Computed values

crystal & space group & case & method & remark & heat of formation [eV per atom] \\
\hline
Ni$_{2}$IrRu$_{4}$ & P3m1 & - & HSE06 & - & 0.1 \\
Al$_{5}$RuMn$_{2}$ & Imm2 & - & r2SCAN & doubtful: it includes the strain energy of another functional's geometry & -0.4 \\
Cd3AlGa2As3Se3 & Cm & - & PET-OMat-S (machine-learned potential) & - & -0.5 \\
Al$_{3}$WHf$_{2}$ & R$\bar{3}$m & - & LDA & doubtful: it includes the strain energy of another functional's geometry & -0.3 \\
Pt$_{4}$Sc$_{2}$PrLaGe$_{4}$ & C2/m & - & SOGGA11 & doubtful: it includes the strain energy of another functional's geometry & -1.1 \\
Cu$_{4}$NiRh & P4/mmm & - & mBEEF & doubtful: it includes the strain energy of another functional's geometry & 0.1 \\
Ge$_{2}$PtSe$_{2}$Te$_{2}$ & C2/m & two-dimensional (2D) nanosheet, 1 monolayer & r2SCAN+rVV10 & doubtful: it includes the strain energy of another functional's geometry & -0.2 \\
Ni$_{11}$CoFe$_{4}$ & P4/mmm & - & HSE06 & doubtful: it includes the strain energy of another functional's geometry & -0.2 \\